Calculated properties

Within GGA-PBEsol, Ca4SnGeTe6 [C2/m] is found to have an orientationally averaged effective hole mass (harmonic average) of 0.319 m₀, a Hill-averaged shear modulus G_H of 25.63 GPa, a Hill Young's modulus E_H of 64.24 GPa, a highest Γ-point phonon frequency of the simulation cell of 201.5 1/cm, a VRH Poisson's ratio of 0.253 and a longitudinal sound velocity v_l (polycrystalline) of 3.910 km/s.